DFT results

| Compound | Space group | Functional | Average Bader charge of Y [e] | Average Bader charge of Sb [e] | Average Bader charge of Te [e] | Average Bader charge of S [e] |
|---|---|---|---|---|---|---|
| SSb2Te3Y6 | No. 12 | r2SCAN+rVV10 | 1.67 | -1.87 | -1.47 | -1.88 |